r²SCAN+rVV10 gives tetragonal ordered InAs$_{0.5}$P$_{0.5}$ in P-4m2 a lowest phonon frequency among zone-center optical and cell-doubling modes (dispersion-corrected r2SCAN) of 45 cm^-1.